DFT results

r2SCAN+rVV10, for the best-conducting or the mean polarisation run on Mg2PdCuSnSb (space group R3m) finished: energy of the lowest plasmon for the best-conducting or the mean polarisation = 2.11 eV
r2SCAN, for the best-conducting or the mean polarisation run on Nb2Se (space group P4/nmm, No. 129) (remark: above a zero of ε1 at 0.82 eV that is too damped to count) finished: energy of the lowest plasmon for the best-conducting or the mean polarisation = 21.21 eV
r2SCAN, for the best-conducting or the mean polarisation run on K2Li2Ba4Ag4Po3Te9 (space group Pmm2), wavelength: 633, thickness: 10 finished: energy of the lowest plasmon for the best-conducting or the mean polarisation = 2.09 eV
r2SCAN, for the best-conducting or the mean polarisation run on BiRh6La12 (space group Im-3, No. 204) (remark: above a zero of ε1 at 0.38 eV that is too damped to count) finished: energy of the lowest plasmon for the best-conducting or the mean polarisation = 10.71 eV
r2SCAN, for the best-conducting or the mean polarisation run on Cr3KS3 (space group Fmmm, No. 69) finished: energy of the lowest plasmon for the best-conducting or the mean polarisation = 1.50 eV
r2SCAN, for the best-conducting or the mean polarisation run on 1T-tantalum carbosulfide (space group P-3m1, No. 164) finished: energy of the lowest plasmon for the best-conducting or the mean polarisation = 1.94 eV
r2SCAN+rVV10, for the best-conducting or the mean polarisation run on GaBi (space group P4/nmm) (remark: above a zero of ε1 at 0.81 eV that is too damped to count) finished: energy of the lowest plasmon for the best-conducting or the mean polarisation = 13.75 eV
r2SCAN+rVV10, for the best-conducting or the mean polarisation run on Ag2TeS (space group Cmc21, No. 36) (remark: above a zero of ε1 at 0.55 eV that is too damped to count) finished: energy of the lowest plasmon for the best-conducting or the mean polarisation = 12.94 eV
r2SCAN, for the best-conducting or the mean polarisation run on AgZnIn4 (space group I422) finished: energy of the lowest plasmon for the best-conducting or the mean polarisation = 10.95 eV
PBEsol, for the best-conducting or the mean polarisation run on SnPdMg (space group F-43m, No. 216), wavelength: 633, thickness: 10 finished: energy of the lowest plasmon for the best-conducting or the mean polarisation = 2.52 eV
r2SCAN, for the best-conducting or the mean polarisation run on Fe3O8 (space group R-3m, No. 166) (remark: above a zero of ε1 at 0.45 eV that is too damped to count) finished: energy of the lowest plasmon for the best-conducting or the mean polarisation = 15.01 eV
r2SCAN, for the best-conducting or the mean polarisation run on TiTaRe2 (space group Fm-3m) (remark: above a zero of ε1 at 1.63 eV that is too damped to count) finished: energy of the lowest plasmon for the best-conducting or the mean polarisation = 15.64 eV
r2SCAN, for the best-conducting or the mean polarisation run on MgAgSn (space group F-43m) finished: energy of the lowest plasmon for the best-conducting or the mean polarisation = 1.95 eV
r2SCAN, for the best-conducting or the mean polarisation run on Pt3S2 (space group R-3m, No. 166), wavelength: 633, thickness: 10 (remark: above a zero of ε1 at 3.42 eV that is too damped to count) finished: energy of the lowest plasmon for the best-conducting or the mean polarisation = 15.58 eV
r2SCAN, for the best-conducting or the mean polarisation run on ScBa3Te5 (space group P63/mcm, No. 193) (remark: above a zero of ε1 at 1.64 eV that is too damped to count) finished: energy of the lowest plasmon for the best-conducting or the mean polarisation = 10.07 eV
r2SCAN, for the best-conducting or the mean polarisation run on Zr16Al3Ca2N21 (space group R3m, No. 160) finished: energy of the lowest plasmon for the best-conducting or the mean polarisation = 2.68 eV
r2SCAN, for the best-conducting or the mean polarisation run on AlLa2I3 (space group P-6m2, No. 187) (remark: above a zero of ε1 at 0.54 eV that is too damped to count) finished: energy of the lowest plasmon for the best-conducting or the mean polarisation = 14.35 eV
r2SCAN, for the best-conducting or the mean polarisation run on Au2Cu3K (space group P6/mmm, No. 191) finished: energy of the lowest plasmon for the best-conducting or the mean polarisation = 7.21 eV
r2SCAN, for the best-conducting or the mean polarisation run on Hf2Mg3N4 (space group R-3m, No. 166) (remark: above a zero of ε1 at 1.91 eV that is too damped to count) finished: energy of the lowest plasmon for the best-conducting or the mean polarisation = 16.27 eV
r2SCAN, for the best-conducting or the mean polarisation run on YSiS (space group P3m1, No. 156), wavelength: 633, thickness: 10 finished: energy of the lowest plasmon for the best-conducting or the mean polarisation = 1.98 eV
r2SCAN+rVV10, for the best-conducting or the mean polarisation run on TlGeAs (space group P-3m1, No. 164) (remark: above a zero of ε1 at 1.71 eV that is too damped to count) finished: energy of the lowest plasmon for the best-conducting or the mean polarisation = 14.33 eV
PBEsol, for the best-conducting or the mean polarisation run on La2BiO2 (space group I4/mmm), wavelength: 633, thickness: 10 finished: energy of the lowest plasmon for the best-conducting or the mean polarisation = 1.85 eV
r2SCAN, for the best-conducting or the mean polarisation run on Ga12Zn12MgLi4 (space group I-43m, No. 217) finished: energy of the lowest plasmon for the best-conducting or the mean polarisation = 13.23 eV
r2SCAN+rVV10, for the best-conducting or the mean polarisation run on Zn4Sb3Te (space group I-42m, No. 121) finished: energy of the lowest plasmon for the best-conducting or the mean polarisation = 2.36 eV